- Ba2Au3GaAl4 in P-4m2, #115: DFT (r2SCAN) intensity reflection coefficient at 450 nm 50 %, intensity reflection coefficient at 550 nm 62 %, intensity reflection coefficient at 633 nm 63 %, intensity reflection coefficient at 650 nm 64 %
- C8H9BrO2 in Pnma, #62: hybrid DFT (HSE06) calculated smallest direct gap 4.76 eV, calculated fundamental gap including spin–orbit effects 4.54 eV